Computed values

Sr₂SbNbO₆ in Pmm2, No. 25 was studied in PBE (remark: doubtful: it includes the strain energy of another functional's geometry), where its formation energy per atom equals -2.3 eV per atom.